Calculated properties

- orthorhombic Ta3W2Os intermetallic in Cmmm: DFT-r2SCAN total magnetic moment per atom 0.00 μB per atom
- orthorhombic La2CuAu2 intermetallic in Immm: DFT-r2SCAN formation energy -0.61 eV per atom